Calculated properties

Th5N4H8 (P-1, #2), neutral N monovacancy, N-rich by DFT-r2SCAN → energy of formation 3.96 eV
Na3Mg2NbO6 (C2/m, #12), neutral Nb monovacancy, Nb-rich by DFT-PBEsol → energy of formation 15.67 eV
Sr4GeTe2 (Pnma, #62), neutral Te monovacancy, Te-rich by r²SCAN+rVV10 → energy of formation 3.84 eV
Pb3Sc4O12 (P-1), neutral O vacancy, O-rich by DFT-r2SCAN → energy of formation 2.03 eV
SnV2O7 (P2_1, #4), neutral O monovacancy, O-rich by DFT-r2SCAN → energy of formation 4.08 eV
Mg2MnN2 (C2/m, #12), neutral Mn monovacancy, Mn-rich by r²SCAN+rVV10 → energy of formation 3.48 eV
Mn3Hf2N5 (R-3m), neutral N vacancy, N-rich by DFT-r2SCAN → energy of formation 0.98 eV
MnScHf3N5 (P3m1, #156), neutral N monovacancy, N-rich by DFT-r2SCAN → energy of formation 3.00 eV
Zn2OH(OH) (Pmn2_1, #31), neutral Zn monovacancy, Zn-rich by DFT-r2SCAN → energy of formation 0.11 eV
Ti2InN MAX phase, neutral In monovacancy, In-rich by DFT-r2SCAN → energy of formation 1.72 eV
AgPt2SeS2 (C2/m, #12), neutral Ag monovacancy, Ag-rich by r²SCAN+rVV10 → energy of formation 0.92 eV
Te2O5 (P21), neutral O vacancy, O-rich by DFT-r2SCAN → energy of formation 1.07 eV
SrCe2O4 (P6_3/mmc, #194), neutral Sr monovacancy, Sr-rich by DFT-r2SCAN → energy of formation 0.69 eV
ScCoRu (P4122), neutral Co vacancy, Co-rich by DFT-r2SCAN → energy of formation 1.72 eV
LaSiAsO6 (P312, #149), neutral O monovacancy, O-rich by DFT-r2SCAN → energy of formation 4.16 eV
TaNiAl (F-43m, #216), neutral Ni monovacancy, Ni-rich by DFT-r2SCAN → energy of formation 3.48 eV
LiMgAl4V6O16 (C222_1, #20), neutral O monovacancy, O-rich by DFT-r2SCAN → energy of formation 6.11 eV
Rb2CoTe3O12 (C2/m), neutral O vacancy, O-rich by r²SCAN+U → energy of formation 1.61 eV
VSbO5 (P4_12_12, #92), neutral O monovacancy, O-rich by DFT-r2SCAN → energy of formation 2.76 eV
MgIrSi (Pnma, #62), neutral Mg monovacancy, Mg-rich by DFT-r2SCAN → energy of formation 1.92 eV
ZnMo2O7 (P21/c), neutral O vacancy, O-rich by DFT-r2SCAN → energy of formation 3.76 eV
Cu13Ta3Nb9O36 (P1, #1), neutral O monovacancy, O-rich by DFT-r2SCAN → energy of formation 4.34 eV
Zr7RhIn2 (P4/mmm), neutral In vacancy, In-rich by DFT-r2SCAN → energy of formation 3.93 eV
calcium tellurate (Pbcn, #60), neutral O monovacancy, O-rich by DFT-r2SCAN → energy of formation 2.22 eV
Na4Li3Ag2Mg3Te8 (P3m1), neutral Na vacancy, Na-rich by DFT-r2SCAN → energy of formation 2.77 eV
Bi2SiO4 (Ccce, #68), neutral Bi monovacancy, Bi-rich by r²SCAN+rVV10 → energy of formation 1.38 eV
2H-tungsten(IV) sulfide, neutral W monovacancy, W-rich by r²SCAN+rVV10 → energy of formation 6.69 eV
NbO(AsO4) (Pna21), neutral O vacancy, O-rich by DFT-r2SCAN → energy of formation 2.01 eV
Bi4Ni6O19 (I23, #197), neutral O monovacancy, O-rich by DFT-r2SCAN → energy of formation -0.27 eV
Sr3Sc4O9 (R3, #146), neutral O monovacancy, O-rich by DFT-r2SCAN → energy of formation 6.60 eV
Ni7Pt4Zn2In3N2 (P4/mmm), neutral N vacancy, N-rich by DFT-r2SCAN → energy of formation 0.38 eV
Al5C3N (P63mc), neutral N vacancy, N-rich by DFT-r2SCAN → energy of formation 5.18 eV